At the r²SCAN+rVV10 level, the reaction Hf(NMe2)4 → Hf(NMe2)3* + NMe2* (Hf(NMe2)4 = tetrakis(dimethylamido)hafnium) at a full inhibitor layer of butanoic acid (bound by nPrCOOH → C4H7O2* + ½ H2; 6.1 per nm²) on bare (111) face of copper (1.48 nm² cell) (remark: not checked against measurements; a lower path may exist; a structure isn't fully relaxed; from a constrained structure, not a true saddle; the inhibitors move aside, over an unknown barrier) shows a transition-state energy (relative to the separated reactants) of 5.50 eV and an activation barrier (from the adsorbed state) of 6.11 eV. At the optB88-vdW//r²SCAN+rVV10 level, the reaction [C2H5S]* + Ru(tmm)(CO)3 → [C2H5S]Ru(tmm)(CO)2* + CO (Ru(tmm)(CO)3 = tricarbonyl(trimethylenemethane)ruthenium) at a full inhibitor layer of diethyl disulfide (bound by Et2S2 → 2 C2H5S*; 2.8 per nm²) on clean TiN(100) (1.78 nm² cell) (remark: not checked against measurements; a higher saddle may lie on the way; from a constrained structure, not a true saddle) shows a transition-state energy (relative to the separated reactants) of 1.97 eV. According to r²SCAN+rVV10, the reaction [C4H9S]* + WCl5 → Cl* + [C4H9S]WCl4 at a full inhibitor layer of butanethiol (bound by BuSH → C4H9S* + ½ H2; 6.1 per nm²) on bare W(110) (1.48 nm² cell) (remark: not checked against measurements; a higher saddle may lie on the way; an inhibitor lifts off the surface, over an unknown barrier; includes a rearrangement of the surface; the top may be a constrained point on the way into the layer) has a transition-state energy (relative to the separated reactants) of 1.34 eV. At the rev-vdW-DF2//r²SCAN+rVV10 level, the reaction O-H* + Hf(NMe2)4 → O-Hf(NMe2)3* + HNMe2 (Hf(NMe2)4 = tetrakis(dimethylamido)hafnium) at a full inhibitor layer of 1,2,4-triazole (bound by triazole + OH* → C2H2N3* + H2O; 4.2 per nm²), less one molecule per cell, on amorphous HfO2 film surface with an areal OH density of 6.7/nm² (1.19 nm² cell) (remark: not checked against measurements; one patch of a glass that a learned potential made; the top may be a constrained point on the way into the layer) shows a transition-state energy (relative to the separated reactants) of -0.24 eV, an activation barrier (from the adsorbed state) of 0.79 eV and a shift of the transition-state energy by the inhibitor (inhibited less uninhibited surface, each at its best site) of 1.43 eV. According to rev-vdW-DF2//r²SCAN+rVV10, the reaction O-[C3H9Si]* + GaMe3 → O-GaMe2* + [C3H9Si]Me (GaMe3 = trimethylgallium) at a full inhibitor layer of (dimethylamino)trimethylsilane (bound by SiMe3(NMe2) + H* → SiC3H9* + C2H7N; 2.8 per nm²) on amorphous SiO2 with 4.1 OH per nm² (1.45 nm² cell) (remark: not checked against measurements; one patch of a glass that a learned potential made; the slab has a lower form) has a transition-state energy (relative to the separated reactants) of 1.78 eV, an activation barrier (from the adsorbed state) of 2.18 eV, a reaction energy (from the separated reactants to the adsorbed products) of -0.01 eV and a reaction energy (from the separated reactants to the separated products) of 0.33 eV. According to r²SCAN+rVV10, the reaction Ru(EtCp)2 → C14H17Ru* + H* (by C-H scission, on the surface's metal atoms; Ru(EtCp)2 = bis(ethylcyclopentadienyl)ruthenium) at a full inhibitor layer of aniline (bound by aniline → C6H6N* + ½ H2; 4.0 per nm²), less one molecule per cell, on Ru(0001)-(2×2)-O (0.25 ML, hcp sites) (1.76 nm² cell) (remark: not checked against measurements) has a transition-state energy (relative to the separated reactants) of 0.23 eV, an activation barrier (from the adsorbed state) of 1.10 eV, a shift of the transition-state energy by the inhibitor (inhibited less uninhibited surface, each at its best site) of 1.33 eV and a reaction energy (from the separated reactants to the adsorbed products) of -0.06 eV.